HSE06 predicts that near-interface O_N in the SiO$_{2}$/Si$_{3}$N$_{4}$ system (interface 2, depth 0.5 Å into a-Si$_{3}$N$_{4}$, 3 silicon neighbors) (remark: one site in one model; this method missed its lab check) has an isotropic Si-29 hyperfine coupling of the atom with the most spin (charge state 0) of -774.5 MHz. r2SCAN on r2SCAN+rVV10 geometries gives a surface Sn atom (bonded to 5 O, and to O of the adsorbate; 1.5 Å below the adsorbate-free surface's top heavy atom; one of 2 alike) beside reacted HCOOH (split into CHO2 (on Sn) and H (on O)) on bare (110)-oriented surface of rutile-structured SnO$_{2}$ (at a coverage of 0.78/nm²) (remark: other products may be lower) a Bader charge of Sn (ground state) of 2.57 e and a Bader charge of Sn (with the core hole, counting its charge) of 2.87 e.